According to r2SCAN+rVV10+SOC, AuZrF6 (P-1) has an electronic density of states near the Fermi level (within about 0.2 eV) of 0.570 states/eV per atom.
At the HISS level, MoLiRb2F6 (Fm-3m) shows a lowest zone-centre optic mode frequency (negative when imaginary) of 95.34 cm⁻¹.
According to r²SCAN, Sn3AgSr (I4mm) has a density of 6.510 g/cm^3, an average nearest-neighbor distance of 2.940 Å, a cell length a of 4.979 Å, a c-axis length of 11.35 Å and an avg. 1NN shell distance (Sn site) of 2.921 Å.
At the RPA@r2SCAN level, ZnWF6 (P312) (remark: doubtful: a missing or small moment may come from starting with too little spin, or none) shows a ΔE_f of -2.39 eV per atom.